r2SCAN+U run on MnGaNbO6 [P42nm, #102], at 300 kelvin finished: median free path (heat carriers) = 33 nm, median speed (heat carriers) = 4.0 km/s, median lifetime (heat carriers) = 7.0 ps